Calculated properties

HSE06 hybrid DFT gives the Nb_Hf–Ba_Hf pair in monoclinic HfO₂ (charge 0, spin 1/2, about C1 symmetry, nucleus: Hf with 7 O at 1.97 to 2.46 Å, 2.26 Å from the atom with the most spin) (remark: this charge is never the stable one; the isotropic part lacks core polarization) an isotropic hyperfine coupling constant of ¹⁷⁷Hf of -21.5 MHz and a dipolar ¹⁷⁷Hf hyperfine coupling constant T (A∥ = a_iso + 2T) of -0.59 MHz. DD-PBE0 on HSE06 geometries gives the W_Hf–La_Zr pair in ordered Hf₀.₅Zr₀.₅O₂ (Pc, no. 7) (polar orthorhombic phase, Hf and Zr in alternate (001) planes, charge 0, spin 1/2, about C1 symmetry, nucleus: Hf with 7 O at 2.04 to 2.25 Å, 3.84 Å from the atom with the most spin) (remark: hardly checked against measurements for such a metal; the isotropic part lacks core polarization) an isotropic hyperfine coupling constant of ¹⁷⁷Hf of 4.36 MHz and a dipolar ¹⁷⁷Hf hyperfine coupling constant T (A∥ = a_iso + 2T) of 0.45 MHz. r2SCAN on HSE06 geometries gives the Y_Hf–Si_Hf pair in HfSiO₄ (I4₁/amd, no. 141) (charge 0, spin 1/2, about Cs symmetry, nucleus: Hf with 8 O at 2.08 to 2.29 Å, 4.13 Å from the atom with the most spin) (remark: a lower, rearranged state exists; the isotropic part lacks core polarization) an isotropic hyperfine coupling constant of ¹⁷⁷Hf of -1.62 MHz and a dipolar ¹⁷⁷Hf hyperfine coupling constant T (A∥ = a_iso + 2T) of 0.17 MHz. HSE06 hybrid DFT gives the Mg_Al–Hf_Al pair in wurtzite AlN (charge -1, spin 1/2, about Cs symmetry, nucleus: Hf with 5 N at 2.04 to 2.92 Å, part of the defect and with the most spin) (remark: hardly checked against measurements for such a metal; the orbital term is left out, and may be large; the isotropic part lacks core polarization) an isotropic hyperfine coupling constant of ¹⁷⁷Hf of 89.5 MHz and a dipolar ¹⁷⁷Hf hyperfine coupling constant T (A∥ = a_iso + 2T) of 24.9 MHz. DD-PBE0 on HSE06 geometries predicts that Hf on La's site next to a vacancy of O in hexagonal La2O3 (P-3m1) (charge 0, spin 1/2, on the O site with 4 La at a mean 2.39 Å, about Cs symmetry, nucleus: Hf with 4 O at 2.04 to 2.19 Å, part of the defect, 3.49 Å from the atom with the most spin) (remark: hardly checked against measurements for such a metal; this charge is never the stable one; the isotropic part lacks core polarization) has an isotropic hyperfine coupling constant of ¹⁷⁷Hf of -107 MHz and a dipolar ¹⁷⁷Hf hyperfine coupling constant T (A∥ = a_iso + 2T) of 2.73 MHz. PBEsol on HSE06 geometries predicts that the Hf_Y–Ca_Y pair in cubic Y₂O₃ (Ia3̄, no. 206) (charge -1, spin 1/2, on the Y site with 6 O at a mean 2.28 Å and the Y site with 6 O at a mean 2.28 Å, about C1 symmetry, nucleus: Hf with 6 O at 2.06 to 2.20 Å, part of the defect, 3.53 Å from the atom with the most spin) (remark: hardly checked against measurements for such a metal; the isotropic part lacks core polarization) has an isotropic hyperfine coupling constant of ¹⁷⁷Hf of 15.6 MHz and a dipolar ¹⁷⁷Hf hyperfine coupling constant T (A∥ = a_iso + 2T) of 0.13 MHz.